First-principles data

## Sc2Al3Si2 in C2/m
HSE results
calculated band gap: 0.00 eV

## Ti4MoN4 in I4/m, (001) slab, 8.4 Å thick film
HISS results
calculated band gap: 0.00 eV

## BaScSi in P4/nmm
LDA results
calculated band gap: 0.00 eV

## Ti3WIr2, (110)-oriented film, around 9 Å thick, {110} surface in the parent cubic setting, substitutional Ni on the outermost Ir sites
HSE03 results
calculated band gap: 0.00 eV

## SrYAu2Al2 in Pmn2_1
HSE results
calculated band gap: 0.00 eV

## Sc4CoPd2Zn in R-3m
HSE results
calculated band gap: 0.00 eV

## Mg5S4Te in I4/m
M06 results
calculated band gap: 3.75 eV

## KPbP in P6_3mc, (11-20) slab, 4.1 Å thick film
HISS results
calculated band gap: 1.64 eV

## Hf2Pd2Au in Cmcm, (001) slab, 9.7 Å thick film
HSE03 results
calculated band gap: 0.00 eV

## ScAuAl in P-62c
HSE results
calculated band gap: 0.00 eV

## Ba2SrSi3O9 in R-3m
HSE results
calculated band gap: 5.82 eV

## InGa3Se4 in Cm, sheet, 1 layer
HISS results
calculated band gap: 3.00 eV

## Co2AgSn4 in R-3m, (10-11) slab, 3.6 Å thick film
HISS results
calculated band gap: 0.00 eV

## PtPd8As2 in C2/m
r²SCAN results
calculated band gap: 0.00 eV

## Ba3ScTi2O9 in P-3m1
HSE results
remark: doubtful: the cell isn't fully relaxed
calculated band gap: 0.00 eV

## GeSi2 in Pmna, (001) surface, 11.0 Å film, hydrogen-capped
sX-LDA results
calculated band gap: 1.19 eV